DFT results

quartz (SiO2) (space group P3_221), C_Si-Cu_i, lowest-energy configuration for each charge state | HSE06 (remark: the supercell may bias an open shell's anisotropy; not checked against measurements) | defect level E(+2/+1) − Ev, hydrostatic strain with ΔV/V₀ = -1.5%: 1.999 eV | defect level E(+2/+1) − Ev, hydrostatic strain with ΔV/V₀ = +1.5%: 2.095 eV | ε(+2/+1) − E_VBM at -2% biaxial (001) strain: 1.931 eV | ε(+2/+1) − E_VBM for the lowest-energy orientation under [100] uniaxial stress at -1% strain: 2.027 eV | ε(+2/+1) − E_VBM for the lowest-energy orientation under [100] uniaxial stress at +1% strain: 2.057 eV
bare W(110), one impact of a neutral 25 eV Cl atom, incident along the normal, aimed at a point 0.1 Å from the highest W atom, on a line that passes 0.10 Å from W at the top and 1.48 Å from W 2.1 Å below the top, slab at 0 K, depths below the host's highest atom, negative above it | r2SCAN molecular dynamics (remark: one trajectory, not a mean) | distance of the incident particle from the nearest target atom 0.7 fs into the simulation: 3.56 angstrom | distance of the incident particle from the nearest target atom 5.9 fs into the simulation: 2.93 angstrom | distance of the incident particle from the nearest target atom 11 fs into the simulation: 2.30 angstrom | distance of the incident particle from the nearest target atom 16.3 fs into the simulation: 1.67 angstrom | distance of the incident particle from the nearest target atom 20.4 fs into the simulation: 1.42 angstrom | distance of the incident particle from the nearest target atom 27.4 fs into the simulation: 1.98 angstrom
H-covered AlN(0001)-(2×2) surface with N adatoms, reaction SiH4(g) + H* → SiH3* + H2(g) (exchange with a surface group; the molecule's H atom bonds to the surface group's H atom, and the rest of the molecule stays on the surface) at a surface N adatom, 1.00 nm² surface cell | transition-state theory on ωB97M-V//r2SCAN+rVV10 (remark: not checked against measurements) | base-10 logarithm of the per-site rate (s⁻¹, per free site) of barrier crossing from the gas at 1 Torr and 1100 °C: -6.2 | base-10 logarithm of the per-site rate (s⁻¹, per free site) of barrier crossing from the gas at 1 Torr and 1350 °C: -4.7 | base-10 logarithm of the per-site rate (s⁻¹, per free site) of barrier crossing from the gas at 1 Torr and 1600 °C: -3.5
cubic NiAl (space group Pm-3m), (2 -1 1)-oriented surface, unreconstructed, vicinal to Al-ended (100), third lowest-energy edge termination in PBEsol at midway chemical potentials, whose least coordinated atom is Al with 4 neighbours, with 1 more Al atom per period than the crystal and its terraces would have | PBEsol (remark: not checked against measurements) | surface energy σ (chemical potentials midway between the pure elements' limits): 2.89 J/m²
gaseous RhO(OH), name: hydroxooxorhodium | ωB97M-V//ωB97X-D3(BJ) | contribution of rhodium 4d atomic orbitals to the molecular orbital holding the excess electron in the relaxed anion: 41 % | contribution of rhodium 5s atomic orbitals to the molecular orbital holding the excess electron in the relaxed anion: 40 % | contribution of oxygen 2p atomic orbitals to the molecular orbital holding the excess electron in the relaxed anion: 17 % | √⟨r²⟩ of the excess-electron orbital at the anion's equilibrium structure: 1.6 angstrom
reaction CoCl* → Co* + Cl* on Si-terminated CoSi2(111) precovered with 16.1 Si per nm², surface cell area 1.12 nm² | harmonic transition-state theory on optB88-vdW//rev-vdW-DF2 (remark: the same calculation in rev-vdW-DF2 missed its lab check on clean surfaces' barriers) | log10 of the forward rate constant in s⁻¹ at 200 °C: 8.2 | log10 of the forward rate constant in s⁻¹ at 300 °C: 9.0 | log10 of the forward rate constant in s⁻¹ at 400 °C: 9.5 | log10 of the backward rate constant in site⁻¹ s⁻¹ at 300 °C and unit coverages: 9.6
gaseous Hf(CH3O)CpCl2 | ωB97X-D3(BJ) | magnitude of the dipole moment: 4.68 D
diamond cubic Si, H_i-O_i, charge -1, Cs symmetry, local vibrational mode: the highest of 5, mainly a stretch of Si-H | HSE06 at r2SCAN's lattice | harmonic wavenumber for a supercell of 64 lattice sites with single-k-point sampling: 1367 cm^-1